Compound; Space group; Case; Theory; Remark; Mean distance to the closest neighbouring atom [angstrom]; Film thickness (nucleus to nucleus) [angstrom]; Minimum interatomic distance [angstrom]
(110)-oriented Sr2Zn3 surface; #64; 7.4 Å slab; r2SCAN; -; 2.791; 6.889; 2.500
(010)-oriented Cu2HgSiSSe3 surface; #8; 8.0 Å slab; HSE06; -; 2.283; 8.114; 2.166
(100)-oriented ordered W0.8Mo0.2 surface; #87; 7.0 Å slab; r2SCAN; -; 2.618; 5.951; 2.585
(100)-oriented HfZr2TiO8 surface; #44; 10.1 Å slab; r2SCAN; doubtful: a label or description may not fit the structure that was computed; 1.980; 9.308; 1.786